Q: What does PBE give for the (10-10) surface of Au5CuSn6 (P-3m1) (3.8 Å film)?
A: The surface energy is 0.46 J/m².

Task: estimate the rev-vdW-DF2 result for NbW3Se2S6 (Pm).
Answer: volume 19.1 Å³ per atom

Q: What does PBE give for Tc2Al (#139)?
A: The density of states within about 0.4 eV of the Fermi level is 0.487 states/eV per atom.

Q: What does MACE-MPA-0 (machine-learned potential) give for BaSrRuSnO6 (#82)?
A: The formation energy is -2.07 eV per atom.